r2SCAN run on Fe2Ge2Mn (Pmma), (100) facet, terminated by half a layer of MnFe over FeGe2 finished: mean tensile surface stress (τ11 + τ22)/2 = 0.7 N/m
r2SCAN+rVV10 run on IO2F (iodyl fluoride) (P212121), (100) facet, terminated by F over I and O finished: mean tensile surface stress (τ11 + τ22)/2 = 0.1 N/m
r2SCAN run on CsO2Sb (C2/c), (11-1) facet, terminated by O over Sb finished: mean tensile surface stress (τ11 + τ22)/2 = -0.4 N/m
r2SCAN+rVV10 run on Ca2Sb (I4/mmm), (101) facet, terminated by half a layer of Ca over Ca and Sb finished: mean tensile surface stress (τ11 + τ22)/2 = 0.3 N/m
r2SCAN+rVV10 run on CdZnTe2 (P-4m2), (001) surface, ending in half a plane of Cd over Te finished: mean tensile surface stress (τ11 + τ22)/2 = 0.1 N/m
r2SCAN+rVV10 run on 1T-cobalt ditelluride, (01-13) facet, terminated by Te over Co finished: mean tensile surface stress (τ11 + τ22)/2 = 0.7 N/m
r2SCAN run on Ge4Sc5 (Pnma), (100) facet, terminated by 2 Sc over Ge finished: mean tensile surface stress (τ11 + τ22)/2 = -0.1 N/m
r2SCAN run on PrCuGe2 (Cmcm), (001) surface, ending in PrCuGe2 over PrCuGe2 finished: mean tensile surface stress (τ11 + τ22)/2 = 1.6 N/m
r2SCAN run on Mo3Cr2MnB4 (Amm2), (010) surface, ending in half a plane of Cr over Mo finished: mean tensile surface stress (τ11 + τ22)/2 = 2.9 N/m
r2SCAN run on A15 Nb3Sb, (211) facet, terminated by Nb over NbSb finished: mean tensile surface stress (τ11 + τ22)/2 = 1.7 N/m
r2SCAN run on GePd5 (C2/m), (001) facet, terminated by half a layer of Pd over Pd finished: mean tensile surface stress (τ11 + τ22)/2 = 1.2 N/m
r2SCAN run on Cu3Sn (Pm-3m), (110) surface, ending in half a plane of CuSn over 2 Cu finished: mean tensile surface stress (τ11 + τ22)/2 = 1.8 N/m
r2SCAN run on Ba3SiO5 (tribarium silicate) (I4/mcm), (100) facet, terminated by Ba over 2 O finished: mean tensile surface stress (τ11 + τ22)/2 = 0.5 N/m
r2SCAN run on InPdSr (Pnma), (001) facet, terminated by Sr over Pd finished: mean tensile surface stress (τ11 + τ22)/2 = 0.8 N/m
r2SCAN run on Cu4Dy3Sn4 (Immm), (100) facet, terminated by Cu4Dy3Sn4 over Cu4Dy3Sn4 finished: mean tensile surface stress (τ11 + τ22)/2 = 1.7 N/m
r2SCAN run on Al2BiGaO6 (C2/c), (001) facet, terminated by O over O and Al finished: mean tensile surface stress (τ11 + τ22)/2 = 1.3 N/m